Computed values

Formula & Symmetry & Case & Method & Result \\
\hline
CrRu2Sn & R-3m, rhombohedral & Ga_Sn, 1 in 8 & DFT (PBEsol) & substitution energy -0.4 eV \\
neptunium(III) chloride (0001) surface & P6_3/m, hexagonal & 8.4 Å film & HSEsol & conduction band minimum below the vacuum level 2.8 eV \\